Computed values

* MgSc₂In (P4/mmm, no. 123): HSE06 hybrid DFT bulk modulus 63 GPa
* Li2MgZnSb2 (P-4m2): PET-OMat-S (machine-learned potential) bulk modulus 38 GPa
* Hf2TiS3Se3 (P3m1): r2SCAN+rVV10 bulk modulus 37 GPa
* La₂AgSi (Pmmm, no. 47): DFT (PBEsol) bulk modulus 61 GPa
* ordered Sc₀.₈In₀.₂N (I4/m, no. 87): r2SCAN meta-GGA bulk modulus 206 GPa
* MgAg₂SiSe₂S₂ (Pc, no. 7): r2SCAN meta-GGA bulk modulus 54 GPa
* In₃Al₂P₂As₃ (R3m, no. 160): DFT (PBEsol) bulk modulus 66 GPa
* NbPd2Cu (P4/mmm): PET-OMat-S (machine-learned potential) (remark: doubtful: the cell is unstable against strain in DFT) bulk modulus 150 GPa
* SrGeSO₆ (P312, no. 149): DFT (PBEsol) bulk modulus 128 GPa
* Ga4Al2P5Sb (P3m1): HSE06 hybrid DFT bulk modulus 80 GPa
* AsSeCl (P2₁/m, no. 11): rVV10 bulk modulus 28 GPa
* BaPdSiGe₂ (I4mm, no. 107): MACE-MPA-0 (machine-learned potential) bulk modulus 65 GPa
* NbAgAu3 (Cm): DFT (PBEsol) bulk modulus 176 GPa
* AgCu2I4 (I-4): DFT (PBEsol) bulk modulus 21 GPa
* I4BrF3 (Imm2): PBEsol+D3 bulk modulus 22 GPa
* ScZnAlO4 (R3m): rigid-ion Morse (force field) bulk modulus 201 GPa
* In₂AlNAs₂ (P3m1, no. 156): DFT (PBEsol) bulk modulus 74 GPa
* 9R copper: DFT (PBEsol) bulk modulus 166 GPa [experiment: Cu (Fm-3m): bulk modulus = 142 GPa (isothermal)]
* CrGe2 (I4/mmm): DFT (PBEsol) bulk modulus 162 GPa
* RuAl₂ (I4/mmm, no. 139): DFT (PBEsol) bulk modulus 179 GPa
* TiPd₄ (I4/m, no. 87): PET-MAD-S 1.6 (machine-learned potential) bulk modulus 160 GPa
* Zn₂GeSiP₄ (I-4, no. 82): DFT-LDA bulk modulus 93 GPa
* Sr3GaO (Pm-3m): DFT-LDA bulk modulus 48 GPa
* Ni₂Ag₂SnSb (P4mm, no. 99): DFT (PBEsol) bulk modulus 123 GPa